Simulation summary

a free-standing (211) film of 3 cation layers cut from antipolar orthorhombic (Pbca) HfO2 (indexed on a 10.0 × 5.2 × 5.0 Å cell, bare) was studied in r2SCAN+rVV10 (remark: this method missed its lab check), where its change from the bulk in the spacing between cation layers 1 and 2 (counted from the surface, mean of both faces) equals 0.4 %.
the Zr⁻ + F channel of DEA to gaseous ZrF was studied in ωB97M-V//ωB97X-D3(BJ) (remark: not checked against measurements; a ground state's spin is unsure; an atom's spin-orbit lowering may be too small), where its thermochemical threshold energy at 0 K equals 6.07 eV.